orthorhombic LaYbS$_3$(1 3 0) in Cmcm by r2SCAN+rVV10 -> specific surface energy 0.78 J/m^2
orthorhombic ThTaC$_2$(0 0 1) in Pnma by r²SCAN -> specific surface energy 2.06 J/m^2
rhombohedral Mg$_4$Se$_3$S in R3m, carbon interstitial (C$_\text{i}$) by the study of a defect (r2SCAN+rVV10, against HSE06's band edges) -> defect formation enthalpy at mid-gap E$_F$ under the growth conditions most favourable to the defect 4.84 eV, interstitial formation energy at mid-gap (elemental reference) 4.84 eV
monoclinic HfZr$_5$C$_4$ in C2/m, fluorine interstitial (F$_\text{i}$) by r²SCAN -> interstitial fluorine binding energy 4.96 eV, volume change on inserting one F atom 1.0 Å3, difference in total cell magnetic moment (with minus without one interstitial F atom) 0.00 Bohr magnetons